## K2Cr2Al2O7 (space group P-3m1)
r2SCAN meta-GGA results
largest local magnetic moment (spin contribution): 2.770 Bohr magnetons